Computed values

Calculations on Gd on Ti's site in cubic SrTiO3 in Pm-3m with HSE06 hybrid DFT yield a distance from the Gd atom to its nearest neighbour, O (charge +1) of 2.16 Å, a displacement of the Gd atom from the lattice site (charge +1) of 0.19 Å, a distance from the Gd atom to its nearest neighbour, O (charge -1) of 2.17 Å and a displacement of the Gd atom from the lattice site (charge -1) of 0.00 Å.